Simulation summary

Q: What does r2SCAN meta-GGA give for an interfacial Si dangling bond (O₂Si back-bonds) at the Si(110)/SiO$_2$ interface (1.4 Å into the amorphous SiO2 from interface 1, total charge 0, reaction: among the atoms of Si• + H2S, a step that breaks S-H and forms Si-H) (remark: one path at one site in one model; the products have a lower arrangement; not checked against measurements)?
A: The energy of the final state with respect to the neutral dangling bond plus free H$_2$S is 0.39 eV.

Task: estimate the r2SCAN meta-GGA result for a Si dangling bond (backed by three Si, a centre of the Pb family) near the interface of SiO$_2$ on Si$_{0.75}$Ge$_{0.25}$(110) strained to the silicon lattice (0.9 Å into the Si0.75Ge0.25 from interface 1, total charge 0, reaction: Si• + H2S → Si-SH + H) (remark: one path at one site in one model; the bonds that change differ from those named; the released atom ends up bonded, not free; the products have a lower arrangement; not checked against measurements).
Answer: energy of the final state with respect to the neutral dangling bond plus free H$_2$S 0.41 eV

Task: estimate the LC-ωPBE result for an As dangling bond (backed by one As, one Ga and one In) near the interface of Al2O3 on As-terminated In0.5Ga0.5As(001) (1.4 Å into the In0.5Ga0.5As from interface 2, the lower As-terminated (001) face of In0.5Ga0.5As against Al2O3, total charge 0, reaction: among the atoms of As• + H2S, a step that forms As-S) (remark: one path at one site in one model; not checked against measurements).
Answer: energy of the final state with respect to the neutral dangling bond plus free H$_2$S -0.35 eV